First-principles data

[r²SCAN] MoGaSbO6 in P4_2nm, #102: absolute value of the nuclear quadrupole coupling constant of molybdenum = 8.32 MHz, highest Mo NQR frequency = 2.34 MHz, principal component of the electric field gradient at the antimony site = 4.85 ×10²¹ V/m², η of the EFG at Sb = 0.34, absolute value of the nuclear quadrupole coupling constant of antimony = 63.6 MHz, highest Sb NQR frequency = 18.7 MHz
[r2SCAN+rVV10] Ti2TeSe3 in Pm, #6: unscreened plasma energy of the conduction electrons = 1.65 eV, minimum unscreened plasma energy over polarizations = 0.64 eV, position of the lowest plasmon resonance = 6.79 eV, solar absorptance at zero transmittance = 57 %, T_vis of a 10 nm film = 50 %, width of the energy range where the principal components of Re ε differ in sign = 0.00 eV